First-principles data

| compound | symmetry | system | method | result |
|---|---|---|---|---|
| Pt$_{2}$Au$_{3}$ (0001) | R$\bar{3}$m, rhombohedral | slab: large | r2SCAN | adsorption energy of O by r2SCAN 2.61 eV; adsorption energy of CO by r2SCAN -0.50 eV; adsorption energy of O less that of CO by r2SCAN 3.108 eV |
| TiPt$_{2}$Cu | I4/mmm, tetragonal | - | r2SCAN+rVV10 | shear modulus 99 GPa; Young's modulus 260 GPa |